First-principles data

| Crystal | Space group | System | Method | Remark | Result |
|---|---|---|---|---|---|
| Zn₂YSbO₆ | R3, rhombohedral | - | HSE06 | - | effective mass of electrons 0.33 m₀ |
| Bi₄Ge₃O₁₂ | I4/mmm, tetragonal | - | rev-vdW-DF2 | - | effective mass of electrons 0.42 m₀ |
| C₄Cl₃CoO₄Si | R3, rhombohedral | at 1.5 GPa | HSE06+D3 | - | average volume per atom 17.6 Å³ per atom |
| MgHfTiAg | P4mm | - | PET-MAD-S 1.6 (machine-learned potential) | without LO-TO splitting | highest-frequency Γ mode without LO–TO splitting 236 cm^-1 |